Simulation summary

Crystal  Space group  Case  Method  Result
MgAl<sub>2</sub>O<sub>4</sub> spinel  Fd-3m  Pd on the Al site (Pd<sub>Al</sub>)  DD-RSH-CAM  distance from the Pd atom to its nearest neighbour, O (charge -2) 2.21 Å; displacement of the Pd atom from the lattice site (charge -2) 0.00 Å; distance from the Pd atom to its nearest neighbour, O (charge -3) 2.10 Å; displacement of the Pd atom from the lattice site (charge -3) 0.90 Å
Pb<sub>2</sub>ZrTiO<sub>6</sub>  R3m  Pd on the Ti site (Pd<sub>Ti</sub>)  r2SCAN  distance from the Pd atom to its nearest neighbour, O (charge 0) 2.00 Å; displacement of the Pd atom from the lattice site (charge 0) 0.13 Å; distance from the Pd atom to its nearest neighbour, O (charge -1) 2.03 Å; displacement of the Pd atom from the lattice site (charge -1) 0.11 Å; distance from the Pd atom to its nearest neighbour, O (charge -2) 2.17 Å; displacement of the Pd atom from the lattice site (charge -2) 0.07 Å